1. α-LiIO$_3$, $\mathrm{W_{I}}$, 1-in-6 replacement: DFT (PBE) total spin moment m$_s$ of the cell 1 Bohr magnetons, maximum atom-resolved spin moment 0.124 Bohr magnetons
2. Be$_3$CdO$_4$ (space group Pm, no. 6), $\mathrm{In_{Cd}}$, 1-in-4 replacement: r2SCAN meta-GGA calculated largest E$_g$ near the Fermi energy 1.780 eV, calculated HOMO-LUMO energy gap ΔE$_{HL}$ 0.000 eV